Computed values

crystal & space group & case & experiment & functional & enthalpy of formation [eV atom⁻¹] \\
\hline
SbO2 & C2 & - & Sb2O4 (orthorhombic, Pna21): formation enthalpy = -214 kcal/mol (298 K) & DFT (r2SCAN) & -1.33 \\
Cr$_3$Ti$_2$HfGe$_3$ & Amm2, No. 38 & - & - & DFT (PBEsol) & -0.43 \\
Sn$_2$AlInMn$_8$Mo$_2$Nb$_2$ & P4/mmm, No. 123 & - & - & DFT (r2SCAN) & -0.07 \\
chalcopyrite-ordered GaInAs$_2$ & - & - & - & r2SCAN+rVV10 & -0.39 \\
Zn$_4$O$_2$NF & P2$_1$/m, No. 11 & - & - & DFT (r2SCAN) & -1.30 \\
antiferroelectric KCN & - & - & KCN (Fm-3m): formation enthalpy = -113 kJ/mol (298 K) & DFT (r2SCAN) & -0.38 \\
BaHfAg4 & Pmma & - & - & DFT (r2SCAN) & -0.16 \\
Ca3La2As4 & Cmcm & no spin & - & DFT (r2SCAN) & -1.44 \\
Cs2MnI4 & P21/m & - & - & r2SCAN+U+rVV10 & -1.41 \\
V$_2$SiSe$_5$ & P$\bar{1}$, No. 2 & - & - & r2SCAN+rVV10 & -0.79 \\
ZrMnSe$_3$ & Fddd, No. 70 & - & - & r2SCAN+rVV10 & -1.27 \\
BiCu3SnS4 & Cm & - & - & r2SCAN+rVV10 & -0.21 \\